[SCAN] Sn₂Si₂CGe₃ (space group #160): density of states within about 0.2 eV of the Fermi energy = 0.172 states/eV per atom
[PBEsol] Hg₄S₂SeTe (space group #47) (remark: doubtful): density of states within about 0.2 eV of the Fermi energy = 0.433 states/eV per atom
[PBEsol] WTiSSe₃ (space group #156), -4.5% biaxial strain in (0001), no Poisson relaxation: density of states within about 0.2 eV of the Fermi energy = 0.307 states/eV per atom
[PBE] FeSe, sheet, +2% uniaxial strain along a shortest lattice vector (remark: doubtful): density of states within about 0.2 eV of the Fermi energy = 0.703 states/eV per atom, ΔE vs. the undeformed cell = 1.804 meV per atom, 2D uniaxial stress σ (positive in tension) = 0.910 N/m
[PBE] AuAg₂Sb₃ (space group #38): density of states within about 0.2 eV of the Fermi energy = 0.438 states/eV per atom
[r²SCAN] Ti₂MoRu (space group #123): density of states within about 0.2 eV of the Fermi energy = 0.713 states/eV per atom, average electron speed at the Fermi level = 5.416 10⁵ m/s
[PBEsol] SnGe₇ (space group #146), +2.4% (0001) biaxial strain: density of states within about 0.2 eV of the Fermi energy = 0.307 states/eV per atom
[PBEsol] VNbO₄ (space group #119), +1% (100) biaxial strain: density of states within about 0.2 eV of the Fermi energy = 0.564 states/eV per atom, spin polarization near the Fermi level = 89.41 %, max. atomic spin moment m_s = 1.660 μB, ΔE vs. the undeformed cell = 1.467 meV per atom, half-trace of the in-plane stress tensor (compression negative) = 2.354 GPa